First-principles data

B4-type AlN with 16.7% of its cation sites occupied by Y, columnar dopant ordering along the c axis, stress-free conditions, Al40Y8N48 computational cell, concerted polarization reversal of the whole cell via the layered hexagonal geometry by LDA => ferroelectric polarization P_s along c, half of the total reversal 2P_s 119.2 μC cm⁻²